DFT results

r²SCAN predicts that the (110) surface of Ti-W compound Ti₂W (I4/mmm) (6.8 Å film) has an average nearest-neighbor distance ⟨d_NN⟩ of 2.626 angstrom, a z_max − z_min of the slab's atomic positions of 4.436 angstrom and a shortest interatomic distance of 2.600 angstrom.
r2SCAN+SOC gives a neutral Zn vacancy in ZrMoZn4 (F-43m) (24-atom cell) a density of states within about 0.4 eV of the Fermi energy of 0.626 states/eV per atom.
HSEsol gives Zr₈CN₇ (P4/mmm) a density of states within about 0.4 eV of the Fermi energy of 0.257 states/eV per atom.
PBEsol+DMFT predicts that BaWFeP2 (I-4m2) has a largest paramagnetic-state d-shell local moment at long times of 1.356 μ_B, a highest instantaneous on-site magnetic moment of the d electrons of 2.084 μ_B and a QP mass enhancement of 2.119.
r²SCAN predicts that a Cl_F center in silver fluoride AgF₃ (Im-3) (1 in 24) has a density of states within about 0.4 eV of the Fermi energy of 0.275 states/eV per atom.
GGA-PBEsol predicts that the (110) surface of Hf-Pd-Ag compound HfPd₂Ag (P4/mmm) (9.6 Å film) has a density of states within about 0.2 eV of the Fermi energy of 0.428 states/eV per atom.
HSE gives a neutral Zn vacancy (site 1 of 2) in SnZnO2 (P-1) (32-atom cell, from the pure elements) a defect formation enthalpy ΔH_f of 2.13 eV.
r²SCAN gives a neutral Ca_La center (site 1 of 2) in calcium lanthanum telluride CaLa₃Te₄ (Cmmm) (32-atom cell, from the pure elements) a defect formation enthalpy ΔH_f of -0.15 eV.
AM05 gives a thin film exposing the (110) face of Pd-Au-Cu compound Pd₄AuCu (about 12 Å thick, with Cd for the outermost Au) a density of states within about 0.2 eV of the Fermi energy of 1.215 states/eV per atom.
MGGAC predicts that a (100) film of BaYb2NiO5 (about 7 Å thick) (remark: 4f moments left out) has a total magnetic moment per atom of 0.22 μB per atom.
HSE gives the (010) surface of barium tungsten oxide Ba₃WO₆ (C2/m) (9.1 Å film) an IP of 5.71 eV.
BEEF-vdW gives the (100) surface of Mg4LaIr2 (P42/mnm) (8.4 Å film) a work function Φ of 3.87 eV.